First-principles data

Mn₃Fe₂Co (Cmm2) by GGA-PBEsol => ΔH_f 0.10 eV/atom
ScHfGe₄ (Amm2) by PET-OMat-S (machine-learned potential) => cell volume per atom 18.3 Å³ per atom